{"compound": "AlB4N4P", "space_group": "Cm", "method": "DFT-r2SCAN", "cell volume per atom [Å^3/atom]": 7.8}
{"compound": "Ca5Pd4Ag intermetallic", "space_group": "P4/mmm, #123", "system": "(101)-oriented surface, 13.7 Å thick", "method": "HISS", "remark": "doubtful: it includes the strain energy of another functional's geometry", "specific surface energy [J m⁻²]": 1.10}